Calculated properties

We ran PBE on ordered Sn0.75Si0.25 (P3m1, #156) and found that its ΔEf is 0.13 eV atom⁻¹.
We ran PBEsol on CdAs2 (I4122, #98) and found that its ΔEf is -0.04 eV atom⁻¹. Experimentally, CdAs2 (I4122) has a formation enthalpy of -0.0605 eV/atom (tetragonal, 298 K).